{"formula": "amorphous InGaZnO4 (a-InGaZnO4)", "case": "O atom (bonded to 2 In, 1 Ga and 1 Zn; 2.65 Å from the defect) at interstitial H (charge +1; as a hydroxyl; nearest metals Zn at 2.5 Å, Zn at 2.5 Å, In at 2.6 Å, In at 2.8 Å and In at 3.1 Å)", "xc": "DFT-r2SCAN", "remark": "such values missed their lab check; a learned potential made the glass; includes a lasting rearrangement of the glass", "¹⁷O quadrupole coupling constant (C_Q) [MHz]": -3.35, "asymmetry parameter η of the electric field gradient tensor": 0.23}